DFT results

* a-Ge11As11Se78: r²SCAN+rVV10 (remark: a learned potential made the glass) harmonic specific heat at 500 K 0.314 J/g·K, harmonic specific heat at 600 K 0.316 J/g·K
* a-Si28C54N18 (mass density 2.683 g cm⁻³): r²SCAN+rVV10 (remark: a learned potential made the glass; the alloy has partly unmixed) harmonic specific heat at 500 K 1.07 J/g·K, harmonic specific heat at 600 K 1.16 J/g·K
* amorphous 26.6Ta2O5·35.1HfO2·35.1ZrO2·3.2Al2O3: r²SCAN+rVV10 (remark: a learned potential made the glass) harmonic specific heat at 100 K 0.133 J/g·K, harmonic specific heat at 150 K 0.200 J/g·K, harmonic specific heat at 200 K 0.253 J/g·K, harmonic specific heat at 250 K 0.292 J/g·K, harmonic specific heat at 300 K 0.322 J/g·K, harmonic specific heat at 400 K 0.361 J/g·K
* a-Si86C14 (mass density 2.431 g cm⁻³): r²SCAN+rVV10 (remark: a learned potential made the glass) harmonic specific heat at 100 K 0.275 J/g·K, harmonic specific heat at 150 K 0.446 J/g·K, harmonic specific heat at 200 K 0.576 J/g·K, harmonic specific heat at 250 K 0.669 J/g·K, harmonic specific heat at 300 K 0.736 J/g·K, harmonic specific heat at 400 K 0.819 J/g·K
* Zr54Ni46 amorphous alloy: r²SCAN (remark: a learned potential made the glass) harmonic specific heat at 500 K 0.321 J/g·K, harmonic specific heat at 600 K 0.323 J/g·K
* a-Si43N31H26 (at.%, mass density 2.495 g cm⁻³): r²SCAN+rVV10 (remark: a learned potential made the glass) harmonic specific heat at 500 K 1.08 J/g·K, harmonic specific heat at 600 K 1.17 J/g·K
* a-Si0.76La0.24O1.414N0.31: r²SCAN+rVV10 (remark: a learned potential made the glass) harmonic specific heat at 100 K 0.204 J/g·K, harmonic specific heat at 150 K 0.310 J/g·K, harmonic specific heat at 200 K 0.397 J/g·K, harmonic specific heat at 250 K 0.469 J/g·K, harmonic specific heat at 300 K 0.528 J/g·K, harmonic specific heat at 400 K 0.617 J/g·K
* a-As20Te20Se60: r²SCAN+rVV10 (remark: a learned potential made the glass) harmonic specific heat at 100 K 0.212 J/g·K, harmonic specific heat at 150 K 0.245 J/g·K, harmonic specific heat at 200 K 0.260 J/g·K, harmonic specific heat at 250 K 0.268 J/g·K, harmonic specific heat at 300 K 0.272 J/g·K, harmonic specific heat at 400 K 0.277 J/g·K
* amorphous Fe60P25Ni15: r²SCAN (remark: a learned potential made the glass) harmonic specific heat at 500 K 0.478 J/g·K, harmonic specific heat at 600 K 0.484 J/g·K
* amorphous 83.7SiO2·16.3La2O3: r²SCAN+rVV10 (remark: a learned potential made the glass) harmonic specific heat at 500 K 0.655 J/g·K, harmonic specific heat at 600 K 0.691 J/g·K
* amorphous Zr36Ta30Ge22Te12 oxide: r²SCAN+rVV10 (remark: a learned potential made the glass) harmonic specific heat at 100 K 0.160 J/g·K, harmonic specific heat at 150 K 0.239 J/g·K, harmonic specific heat at 200 K 0.299 J/g·K, harmonic specific heat at 250 K 0.345 J/g·K, harmonic specific heat at 300 K 0.380 J/g·K, harmonic specific heat at 400 K 0.425 J/g·K
* amorphous 38.1Ta2O5·28.4SiO2·11.2Al2O3·22.4TiO2: r²SCAN+rVV10 (remark: a learned potential made the glass) harmonic specific heat at 100 K 0.154 J/g·K, harmonic specific heat at 150 K 0.233 J/g·K, harmonic specific heat at 200 K 0.296 J/g·K, harmonic specific heat at 250 K 0.345 J/g·K, harmonic specific heat at 300 K 0.384 J/g·K, harmonic specific heat at 400 K 0.438 J/g·K
* amorphous Hf oxynitride with 35% N: r²SCAN+rVV10 (remark: a learned potential made the glass) harmonic specific heat at 500 K 0.294 J/g·K, harmonic specific heat at 600 K 0.304 J/g·K
* amorphous Si74Y26 oxide: r²SCAN+rVV10 (remark: a learned potential made the glass) harmonic specific heat at 100 K 0.237 J/g·K, harmonic specific heat at 150 K 0.364 J/g·K, harmonic specific heat at 200 K 0.466 J/g·K, harmonic specific heat at 250 K 0.550 J/g·K, harmonic specific heat at 300 K 0.618 J/g·K, harmonic specific heat at 400 K 0.720 J/g·K
* amorphous 40.8Al2O3·49.3ZrO2·9.9HfO2: r²SCAN+rVV10 (remark: a learned potential made the glass) harmonic specific heat at 100 K 0.175 J/g·K, harmonic specific heat at 150 K 0.294 J/g·K, harmonic specific heat at 200 K 0.396 J/g·K, harmonic specific heat at 250 K 0.476 J/g·K, harmonic specific heat at 300 K 0.537 J/g·K, harmonic specific heat at 400 K 0.618 J/g·K
* amorphous 81SiO2·19CaO: r²SCAN+rVV10 (remark: a learned potential made the glass; the cells have voids) harmonic specific heat at 100 K 0.272 J/g·K, harmonic specific heat at 150 K 0.422 J/g·K, harmonic specific heat at 200 K 0.545 J/g·K, harmonic specific heat at 250 K 0.647 J/g·K, harmonic specific heat at 300 K 0.731 J/g·K, harmonic specific heat at 400 K 0.859 J/g·K
* amorphous Hf51Al49 oxynitride with 12% N: r²SCAN+rVV10 (remark: a learned potential made the glass) harmonic specific heat at 100 K 0.130 J/g·K, harmonic specific heat at 150 K 0.205 J/g·K, harmonic specific heat at 200 K 0.269 J/g·K, harmonic specific heat at 250 K 0.319 J/g·K, harmonic specific heat at 300 K 0.358 J/g·K, harmonic specific heat at 400 K 0.409 J/g·K
* Ti30Cu20Ni20Nb15Zr15 amorphous alloy: r²SCAN (remark: a learned potential made the glass) harmonic specific heat at 100 K 0.238 J/g·K, harmonic specific heat at 150 K 0.300 J/g·K, harmonic specific heat at 200 K 0.330 J/g·K, harmonic specific heat at 250 K 0.345 J/g·K, harmonic specific heat at 300 K 0.354 J/g·K, harmonic specific heat at 400 K 0.363 J/g·K
* amorphous 37.4Bi2O3·47.3TiO2·15.3Nb2O5: r²SCAN+rVV10 (remark: a learned potential made the glass) harmonic specific heat at 500 K 0.390 J/g·K, harmonic specific heat at 600 K 0.401 J/g·K
* a-Ge25Sb40Te35: r²SCAN+rVV10 (remark: a learned potential made the glass) harmonic specific heat at 500 K 0.221 J/g·K, harmonic specific heat at 600 K 0.222 J/g·K
* amorphous 45.1ZrO2·22La2O3·32.9HfO2: r²SCAN+rVV10 (remark: a learned potential made the glass) harmonic specific heat at 500 K 0.398 J/g·K, harmonic specific heat at 600 K 0.409 J/g·K
* Fe65Ni19B16 amorphous alloy: r²SCAN (remark: a learned potential made the glass) harmonic specific heat at 100 K 0.237 J/g·K, harmonic specific heat at 150 K 0.332 J/g·K, harmonic specific heat at 200 K 0.388 J/g·K, harmonic specific heat at 250 K 0.422 J/g·K, harmonic specific heat at 300 K 0.443 J/g·K, harmonic specific heat at 400 K 0.468 J/g·K
* a-W64Fe18P11N7: r²SCAN (remark: a learned potential made the glass; some cells are partly ordered) harmonic specific heat at 100 K 0.114 J/g·K, harmonic specific heat at 150 K 0.142 J/g·K, harmonic specific heat at 200 K 0.157 J/g·K, harmonic specific heat at 250 K 0.166 J/g·K, harmonic specific heat at 300 K 0.172 J/g·K, harmonic specific heat at 400 K 0.179 J/g·K
* amorphous Sn76Zn14In10 oxide: r²SCAN+rVV10 (remark: a learned potential made the glass) harmonic specific heat at 100 K 0.161 J/g·K, harmonic specific heat at 150 K 0.240 J/g·K, harmonic specific heat at 200 K 0.302 J/g·K, harmonic specific heat at 250 K 0.348 J/g·K, harmonic specific heat at 300 K 0.381 J/g·K, harmonic specific heat at 400 K 0.424 J/g·K
* a-Ag19Ge30Te51: r²SCAN+rVV10 (remark: a learned potential made the glass) harmonic specific heat at 100 K 0.188 J/g·K, harmonic specific heat at 150 K 0.210 J/g·K, harmonic specific heat at 200 K 0.219 J/g·K, harmonic specific heat at 250 K 0.224 J/g·K, harmonic specific heat at 300 K 0.226 J/g·K, harmonic specific heat at 400 K 0.229 J/g·K
* amorphous 60.3SnO2·28.2In2O3·11.5WO3: r²SCAN+rVV10 (remark: a learned potential made the glass) harmonic specific heat at 500 K 0.420 J/g·K, harmonic specific heat at 600 K 0.433 J/g·K
* a-Ga40O60: r²SCAN+rVV10 (remark: a learned potential made the glass) harmonic specific heat at 100 K 0.200 J/g·K, harmonic specific heat at 150 K 0.302 J/g·K, harmonic specific heat at 200 K 0.383 J/g·K, harmonic specific heat at 250 K 0.445 J/g·K, harmonic specific heat at 300 K 0.492 J/g·K, harmonic specific heat at 400 K 0.552 J/g·K
* amorphous Fe69Ni17P14: r²SCAN (remark: a learned potential made the glass; some cells are partly ordered) harmonic specific heat at 100 K 0.249 J/g·K, harmonic specific heat at 150 K 0.339 J/g·K, harmonic specific heat at 200 K 0.387 J/g·K, harmonic specific heat at 250 K 0.414 J/g·K, harmonic specific heat at 300 K 0.430 J/g·K, harmonic specific heat at 400 K 0.447 J/g·K
* amorphous Si20S53Te27: r²SCAN+rVV10 (remark: a learned potential made the glass) harmonic specific heat at 100 K 0.235 J/g·K, harmonic specific heat at 150 K 0.294 J/g·K, harmonic specific heat at 200 K 0.334 J/g·K, harmonic specific heat at 250 K 0.361 J/g·K, harmonic specific heat at 300 K 0.379 J/g·K, harmonic specific heat at 400 K 0.401 J/g·K
* a-Ge38Se34S28: r²SCAN+rVV10 (remark: a learned potential made the glass) harmonic specific heat at 100 K 0.238 J/g·K, harmonic specific heat at 150 K 0.297 J/g·K, harmonic specific heat at 200 K 0.331 J/g·K, harmonic specific heat at 250 K 0.350 J/g·K, harmonic specific heat at 300 K 0.362 J/g·K, harmonic specific heat at 400 K 0.375 J/g·K
* amorphous Si95N5 at 2.368 g/cm³: r²SCAN+rVV10 (remark: a learned potential made the glass) harmonic specific heat at 500 K 0.832 J/g·K, harmonic specific heat at 600 K 0.855 J/g·K
* amorphous 75HfO2·25La2O3: r²SCAN+rVV10 (remark: a learned potential made the glass) harmonic specific heat at 100 K 0.135 J/g·K, harmonic specific heat at 150 K 0.193 J/g·K, harmonic specific heat at 200 K 0.237 J/g·K, harmonic specific heat at 250 K 0.268 J/g·K, harmonic specific heat at 300 K 0.290 J/g·K, harmonic specific heat at 400 K 0.317 J/g·K